| Crystal | Space group | Method | Volume [Å³ per atom] |
|---|---|---|---|
| ordered BaTe₀.₅Se₀.₅ | P4/mmm | GGA-PBEsol | 38.9 |